Computed values

With SevenNet-0 (machine-learned potential), we obtain for Co2CuAu3In6 (P2/m, No. 10) a G_H of 17.12 GPa, an isotropic Young's modulus in the Voigt–Reuss–Hill (VRH) scheme of 48.10 GPa, a maximum phonon frequency at Γ (simulation cell) of 200.3 cm-1, a mixing energy relative to CoAuIn2 and CuAuIn2 in the Cmmm structure of -2.049 meV atom⁻¹, a VRH Poisson's ratio of 0.404 and an aggregate compressional wave velocity V_P of 3.308 km/s.

Calculations on LuInAl2O6 (R3, No. 146) with PBEsol yield a G_H of 100.0 GPa, an isotropic Young's modulus in the Voigt–Reuss–Hill (VRH) scheme of 251.2 GPa, a maximum phonon frequency at Γ (simulation cell) of 706.4 cm-1, a mixing energy relative to InAlO3 and LuAlO3 in the R3c structure of 10.74 meV atom⁻¹, a VRH Poisson's ratio of 0.256 and an aggregate compressional wave velocity V_P of 6.497 km/s.

Calculations on Sn2GeN4 (I-42d) with PBEsol yield a G_H of 35.40 GPa, an isotropic Young's modulus in the Voigt–Reuss–Hill (VRH) scheme of 95.58 GPa, a maximum phonon frequency at Γ (simulation cell) of 747.6 cm-1, a VRH Poisson's ratio of 0.350 and a Vickers hardness (empirical model) of 5.346 GPa.

With MACE-MPA-0 (machine-learned potential), we obtain for VCoNiSi3 (R3m, No. 160) a G_H of 62.57 GPa, an isotropic Young's modulus in the Voigt–Reuss–Hill (VRH) scheme of 165.7 GPa, a stiffness matrix element C11 of 245.2 GPa, a stiffness matrix element C12 of 106.5 GPa, a stiffness matrix element C13 of 119.4 GPa and a stiffness matrix element C33 of 233.9 GPa.

With LDA, we obtain for Na3LiCl4 (Pm-3m, No. 221) a G_H of 19.76 GPa, an isotropic Young's modulus in the Voigt–Reuss–Hill (VRH) scheme of 49.71 GPa, a VRH Poisson's ratio of 0.258, an aggregate compressional wave velocity V_P of 5.103 km/s, a polycrystalline shear wave velocity of 2.915 km/s and an elastic-constant Debye temperature T_D of 358.7 K.

With revPBE+D3(BJ), we obtain for AlH3 (Fd-3m) a G_H of 33.24 GPa, an isotropic Young's modulus in the Voigt–Reuss–Hill (VRH) scheme of 75.12 GPa, a stiffness matrix element C11 of 71.34 GPa, a stiffness matrix element C12 of 15.09 GPa and a stiffness matrix element C44 of 37.16 GPa.

With PET-OMat-S (machine-learned potential), we obtain for Ta2WMoSi8 (Cmm2, No. 35) a G_H of 141.4 GPa and an isotropic Young's modulus in the Voigt–Reuss–Hill (VRH) scheme of 340.3 GPa.

Calculations on cubic CdSe (F-43m, No. 216) with PBE+D3(BJ) yield a G_H of 13.99 GPa, an isotropic Young's modulus in the Voigt–Reuss–Hill (VRH) scheme of 38.34 GPa, a stiffness matrix element C11 of 59.39 GPa, a stiffness matrix element C12 of 43.92 GPa, a stiffness matrix element C44 of 20.80 GPa and a VRH Poisson's ratio of 0.370. Measurements on CdSe (F-43m) find a Young's modulus of 53 GPa (film, on GaSb (211)B substrate, nanoindentation). Measurements on CdSe (P63mc) find a shear modulus of 15.3 GPa and a Poisson's ratio of 0.37.

Calculations on Cd3MgZn4S5Se3 (Cm, No. 8) with PET-MAD-S 1.6 (machine-learned potential) yield a G_H of 21.60 GPa, an isotropic Young's modulus in the Voigt–Reuss–Hill (VRH) scheme of 57.93 GPa, a maximum phonon frequency at Γ (simulation cell) of 371.6 cm-1 and a mixing energy relative to Cd3Zn5S5Se3 and Cd3Mg5S5Se3 in the Cm structure of 7.135 meV atom⁻¹.

With WC, we obtain for Si3Ge (P-4m2) a G_H of 58.80 GPa, an isotropic Young's modulus in the Voigt–Reuss–Hill (VRH) scheme of 144.3 GPa, a stiffness matrix element C11 of 174.5 GPa, a stiffness matrix element C12 of 32.17 GPa, a stiffness matrix element C13 of 58.38 GPa and a stiffness matrix element C33 of 146.6 GPa.

Calculations on Mg6SiSnGe (Imm2, No. 44) with PET-OMAD-S (machine-learned potential) yield a G_H of 31.75 GPa, an isotropic Young's modulus in the Voigt–Reuss–Hill (VRH) scheme of 77.86 GPa, a maximum phonon frequency at Γ (simulation cell) of 293.1 cm-1, a mixing energy relative to Mg6SiGe2 and Mg6SiSn2 in the Immm structure of 6.580 meV atom⁻¹, a VRH Poisson's ratio of 0.226 and an aggregate compressional wave velocity V_P of 5.488 km/s.

With PBEsol, we obtain for CuAu-ordered Ga2AsP (P-4m2) a G_H of 48.15 GPa, an isotropic Young's modulus in the Voigt–Reuss–Hill (VRH) scheme of 119.5 GPa, a mixing energy relative to GaAs and GaP in the F-43m structure of 8.255 meV atom⁻¹, a VRH Poisson's ratio of 0.241, an aggregate compressional wave velocity V_P of 5.438 km/s and a polycrystalline shear wave velocity of 3.175 km/s.

With MACE-MPA-0+D3(BJ) (machine-learned potential), we obtain for In6SbAs4P (Cm, No. 8) a G_H of 21.71 GPa, an isotropic Young's modulus in the Voigt–Reuss–Hill (VRH) scheme of 57.83 GPa, a maximum phonon frequency at Γ (simulation cell) of 309.7 cm-1, a mixing energy relative to In3As2P and In3SbAs2 in the Cmc21 structure of 4.617 meV atom⁻¹, a VRH Poisson's ratio of 0.332 and a Vickers hardness (empirical model) of 3.279 GPa.

Calculations on CuPt-ordered InAlP2 with PBE yield a G_H of 38.05 GPa, an isotropic Young's modulus in the Voigt–Reuss–Hill (VRH) scheme of 96.63 GPa, a stiffness matrix element C11 of 127.4 GPa, a stiffness matrix element C12 of 44.58 GPa, a stiffness matrix element C13 of 36.67 GPa and a stiffness matrix element C33 of 138.6 GPa.

Calculations on Hg5Se2Te3 (Imm2, No. 44) with PBE (remark: doubtful) yield a G_H of 13.08 GPa, an isotropic Young's modulus in the Voigt–Reuss–Hill (VRH) scheme of 35.07 GPa, a VRH Poisson's ratio of 0.341, an aggregate compressional wave velocity V_P of 2.695 km/s, a polycrystalline shear wave velocity of 1.324 km/s and an elastic-constant Debye temperature T_D of 136.1 K.

Calculations on AgAuHgSiTe4 (I-4) with LDA (remark: doubtful) yield a G_H of 16.28 GPa, an isotropic Young's modulus in the Voigt–Reuss–Hill (VRH) scheme of 44.64 GPa, a VRH Poisson's ratio of 0.371, an aggregate compressional wave velocity V_P of 3.280 km/s, a polycrystalline shear wave velocity of 1.486 km/s and an elastic-constant Debye temperature T_D of 161.6 K.